Computed values

With rev-vdW-DF2, we obtain for a neutral Te-on-Se antisite defect (site 4 of 6) in ordered HfS0.25Se1.5Te0.25 in Cm (36-site supercell, all Δμ = 0 relative to the elemental phases) (remark: doubtful: it includes the strain energy of another functional's geometry) a formation energy of 0.84 eV.